First-principles data

Within GAM, Ag12SbSn3 (space group Fmm2) (remark: doubtful: it includes the strain energy of another functional's geometry) is found to have an energy of mixing from Ag3Sn and Ag3Sb in the Pmmn structure of -0.837 meV/atom.